| formula | space group | functional | result |
|---|---|---|---|
| Ni₅RuPt₄ | #123 | r2SCAN meta-GGA | resistivity × MFP, worst axis 13.4 ×10⁻¹⁶ Ω m²; transport spin polarisation 17 % |
| SrCu₂Zn₅ | #71 | r2SCAN meta-GGA | resistivity × MFP, worst axis 13.4 ×10⁻¹⁶ Ω m² |